Within HSE, manganese incorporated on the gallium sublattice in beta-gallium oxide (charge state -1, total spin 5/2, Ga site with CN = 6 (avg. Ga–O 2.00 Å), point group ≈ Cs) is found to have a net unpaired spin on all gallium atoms combined of 0.03 electrons, a net unpaired spin on all manganese atoms combined of 4.63 electrons and a net unpaired spin on all oxygen atoms combined of 0.34 electrons.